First-principles data

We ran r2SCAN+rVV10 on Ho₂O₂(CN₂) (space group P3̄m1) and found that its volume is 14 Å³/atom. We ran HSE06 with independent particles on cubic double perovskite barium zinc tungstate (wavelength: 589) and found that its absorption coefficient at 589 nm on HSE06's bands is 0 per μm, its electronic permittivity by independent particles on HSE06's bands is 4.38 and its Abbe number on HSE06's bands is 28.9. When HoCo₄Ni (space group P6̄m2) is calculated with r2SCAN meta-GGA (remark: 4f moments left out), the net magnetic moment is 1.1 μB/atom. When AgGaSnSe₄ (space group I4̄) is calculated with r2SCAN+rVV10, the bulk modulus is 35 GPa. When ZrTe₄ (space group P4/mcc) (temperature: 600) is calculated with HSE06 hybrid DFT (remark: without scattering by electrons; metallic, and in good metals electrons carry most of the heat; the lattice part leaves out scattering by electrons, so may be too high), the lattice thermal conductivity in its best direction at 600 K by the Boltzmann equation in HSE06 is 3.07 W/(m K), the mean lattice thermal conductivity with one isotope of each element at 600 K by the Boltzmann equation in HSE06 is 2.27 W/(m K), the lattice thermal conductivity along a at 600 K by the Boltzmann equation in HSE06 is 1.84 W/(m K), the lattice thermal conductivity along b at 600 K by the Boltzmann equation in HSE06 is 1.84 W/(m K) and the lattice thermal conductivity along c at 600 K by the Boltzmann equation in HSE06 is 3.07 W/(m K). We ran MPB, on r2SCAN on PZT 20/80 (space group Cmm2) (gap: own) and found that its shortest wavelength at which a waveguide's dispersion is anomalous is 657 nm. When Zn2Ge3O8 (space group P63mc) is calculated with r2SCAN+U, the net magnetic moment is 0.0 μB/atom. When Zn₂SiSe₄ (space group I4̄) is calculated with HSE06 hybrid DFT, the computed band gap is 2.8 eV. We ran r2SCAN meta-GGA on PbTi₃O₇(101) (space group P2₁/m) and found that its surface energy is 0.7 J/m2. We ran HSE06 hybrid DFT on Cu₂SnSeS₂ (space group Cc) and found that its net magnetic moment is 0.0 μB/atom. When LiScSiO₄ (space group Pnma) is calculated with BSE on r2SCAN, the linear dichroism of the O K edge is 0.85 Mb and the depth of the O K edge's first peak under the conduction band by the Bethe-Salpeter equation is 1.9 eV. When Fe13Co2 (space group C2/m) is calculated with r2SCAN, for the best-conducting or the mean polarisation (remark: above a zero of ε1 at 2.81 eV that is too damped to count), the energy of the lowest plasmon for the best-conducting or the mean polarisation is 7.04 eV. We ran Boltzmann equation in r2SCAN+U on MgTiV(PO₄)₃ (space group R3c) and found that its share of the lattice thermal conductivity that is tunnelling between modes at 300 K by the Boltzmann equation in r2SCAN+U is 23.32 % and its mean width of the phonons, as a share of their frequency, at 300 K by the Boltzmann equation in r2SCAN+U is 2.36 %. We ran r2SCAN+rVV10 on Ag₂ZnSiTe₄ (space group I4̄) and found that its shear modulus is 17 GPa and its Young's modulus is 45 GPa. When Zr₅C₃N₂ (space group R3̄m) is calculated with r2SCAN meta-GGA, the formation energy is -1.4 eV/atom. When CaGa₄O₇ (space group C2/c) is calculated with AMSET without the carriers' screening of phonons (r2SCAN's bands fitted to HSE06's, with spin-orbit coupling), the mobility of electrons at 900 K by AMSET is 7 cm²/(V s), the peak power factor with electrons at 900 K by AMSET is 2.0 μW/(cm K²), the Seebeck coefficient with 10¹⁹ electrons per cm³ at 900 K by AMSET is -305 μV/K, the peak figure of merit with electrons at 900 K for an assumed lattice is 0.15, the mobility of electrons at 900 K by AMSET along the second-best axis is 7 cm²/(V s) and the rate at which polar phonons scatter electrons in the pure crystal at 900 K is 588.7 per ps. We ran r2SCAN+rVV10 on CaSn2As2 (space group R-3m) and found that its density is 5.47 g/cm³, its energy above competing phases is -50 meV/atom, its cohesive energy is 3.68 eV/atom and its states at Fermi level is 0.06 per eV per atom. We ran r2SCAN+rVV10 on magnesium aluminate spinel and found that its computed least direct gap is 6.19 eV. When RbAg2In9 (space group I41/amd) is calculated with r2SCAN meta-GGA, the density is 7.03 g/cm³, the energy above competing phases is 59 meV/atom, the cohesive energy is 2.42 eV/atom and the states at Fermi level is 0.44 per eV per atom. We ran r2SCAN meta-GGA on the (11-20) surface of Sc2Ni4Ga3 (space group R-3m) and found that its work function is 3.9 eV. We ran HSEsol on CdAlSbTe (space group R3m) and found that its net magnetic moment is 0.0 μB/atom. When LiNb₂O₅ (space group P1) is calculated with r2SCAN meta-GGA, the bulk modulus is 128 GPa. We ran r2SCAN meta-GGA on Zn2TiO4 (space group C2/m) and found that its density is 5.12 g/cm³, its energy above competing phases is 72 meV/atom and its cohesive energy is 5.01 eV/atom. In the lab, Zn2TiO4 (spinel, Fd-3m) shows a density of 5.33 g/cm³ (X-ray density). When Ge3Te4 (space group C2/m) is calculated with HSE06 hybrid DFT, the computed band gap is 0.0 eV.